interstitial O in non-crystalline In-Ga oxide of metal ratio In:Ga = 2:1, at a site where it rests at charge 0 as a peroxide ion, with O bonded to Ga at 2.03 Å, In at 2.17 Å, In at 2.58 Å, and O bonded to Ga at 2.13 Å, In at 2.23 Å | HSE06 (remark: a learned potential made the glass; not checked against measurements, and a related check on crystals missed; the RPA puts such levels lower in energy; one site in one model) | (-2/0) defect level below the bottom of the conduction band 0.46 eV
low-density a-InGaZnO4 (5.24 g/cm³) with interstitial O, site optimized at q = 0 to a peroxide unit, with In neighbors 2.15 and 2.43 Å from one O and 2.15 and 2.23 Å from the other | HSE06 (remark: a learned potential made the glass; not checked against measurements, and a related check on crystals missed; a single hole may be bound too weakly; one site in one model; includes a lasting rearrangement of the glass) | (-1/0) defect level below the bottom of the conduction band 0.66 eV | (-2/-1) defect level below the bottom of the conduction band 1.56 eV | (-1/0) defect level above the top of the valence band 1.93 eV | (-2/-1) defect level above the top of the valence band 1.03 eV